DFT results

Crystal; Symmetry; Case; Functional; Remark; Segregation energy at the site closest to the fault plane (negative = bound) [eV]
Ru; P63/mmc; Cr on Ru's site at the I2 stacking fault on (0001); DFT (r2SCAN); not checked against measurements; -0.106